According to r²SCAN, CoNiFe₁₄N₄ [I4/mmm] (remark: doubtful: it includes the strain energy of another functional's geometry) has an E_mix (ref. CoFe₇N₂ and NiFe₇N₂, both P4/mmm) of -1.959 meV atom⁻¹.